Relaxed structures from a DFT study of the aqueous cleavage of the Si-Si bond of SiH(SiH3)(OH)-SiH3 (a cluster model of silicon) by HF with H3O⁺; 3 further explicit waters, its parts already together

They can include metastable forms and fragments. Learned potentials proposed many of the starting structures.

The reactants' complex (1 F, 18 H, 5 O and 3 Si atoms, charge +1, singlet), relaxed in B3LYP-D4 in a continuum of water:
27
pbc="F F F"
O -1.308 0.323 -0.268
Si -0.32 1.235 -1.285
Si 1.832 0.283 -1.376
Si -0.292 3.425 -0.436
F 0.305 -2.661 1.9
O -0.547 -0.252 2.124
O 1.422 1.26 2.731
O -2.138 -2.037 -1.268
O 0.041 -3.35 -0.354
H -1.665 -0.529 -0.638
H -0.918 1.225 -2.648
H 1.757 -1.138 -1.816
H 2.473 0.321 -0.035
H 2.688 1.034 -2.332
H -1.656 4.016 -0.45
H 0.215 3.432 0.961
H 0.608 4.261 -1.274
H 0.2 -2.968 0.883
H 0.247 0.363 2.361
H -0.204 -1.197 2.072
H -0.87 -0.001 1.186
H 2.144 1.127 2.094
H 1.175 2.195 2.632
H -2.259 -2.04 -2.233
H -2.973 -2.375 -0.904
H 0.797 -3.061 -0.892
H -0.757 -2.895 -0.737

The products' complex (1 F, 18 H, 5 O and 3 Si atoms, charge +1, singlet), relaxed in B3LYP-D4 in a continuum of water:
27
pbc="F F F"
O 1.16 -0.277 0.666
Si 2.439 0.184 -0.257
Si 2.145 2.443 -0.82
Si -0.973 -1.103 -2.133
F 3.79 0.055 0.651
O -2.067 2.233 -0.375
O -1.008 0.862 1.532
O 0.26 -2.701 1.23
O -2.116 -1.399 1.918
H 0.927 -1.233 0.851
H 2.646 -0.769 -1.369
H 3.284 2.905 -1.653
H 0.878 2.605 -1.577
H 2.081 3.25 0.426
H -0.124 -2.266 -1.778
H -1.956 -0.856 -1.054
H -1.689 -1.386 -3.402
H -0.117 0.529 1.191
H -2.355 -1.569 2.843
H -2.281 3.136 -0.092
H -1.419 2.342 -1.092
H -1.548 -0.002 1.711
H -0.119 0.096 -2.312
H 0.732 -3.196 1.92
H -1.446 1.399 0.778
H 0.215 -3.301 0.467
H -1.341 -1.979 1.732

An intermediate (1 F, 18 H, 5 O and 3 Si atoms, charge +1, singlet), relaxed in B3LYP-D4 in a continuum of water:
27
pbc="F F F"
O 0.048 -0.36 1.339
Si 1.432 0.57 0.777
Si 3.384 -0.523 0.057
Si 1.175 2.871 0.383
F 0.682 0.177 -0.919
O -0.774 -2.456 0.292
O -2.368 1.05 0.879
O -1.713 0.542 -1.517
O -2.469 -1.988 -1.64
H 0.088 -0.516 2.297
H 1.899 0.762 2.231
H 4.574 -0.032 0.81
H 3.271 -1.986 0.334
H 3.684 -0.383 -1.395
H 0.983 3.272 -1.039
H 2.376 3.592 0.896
H 0.003 3.395 1.145
H -0.713 0.411 -1.348
H -0.42 -1.535 0.705
H -0.013 -2.945 -0.071
H -1.428 -2.293 -0.467
H -1.569 0.605 1.241
H -2.283 1.982 1.137
H -2.077 -0.38 -1.677
H -2.077 0.829 -0.59
H -3.393 -2.175 -1.399
H -2.302 -2.483 -2.46

An intermediate (1 F, 18 H, 5 O and 3 Si atoms, charge +1, singlet), relaxed in B3LYP-D4 in a continuum of water:
27
pbc="F F F"
O 2.15 -0.793 1.683
Si 0.208 -1.36 0.385
Si 0.404 -3.372 1.574
Si -0.709 0.468 1.544
F -1.048 -1.684 -0.74
O -1.384 0.439 -2.362
O 2.892 1.335 0.158
O 0.714 1.83 -1.755
O -3.373 1.716 -1.467
H 2.113 -0.559 2.623
H 1.268 -1.084 -0.603
H -0.768 -4.252 1.32
H 1.636 -4.1 1.17
H 0.476 -3.091 3.031
H -2.138 0.663 1.175
H 0.025 1.725 1.245
H -0.633 0.22 3.007
H -1.319 -0.416 -1.866
H -0.548 0.993 -2.145
H 0.399 2.658 -1.352
H -2.217 0.95 -1.996
H 2.51 0.002 1.21
H 3.69 1.161 -0.365
H 1.171 2.11 -2.566
H 2.18 1.456 -0.504
H -4.212 1.456 -1.883
H -3.488 1.529 -0.52
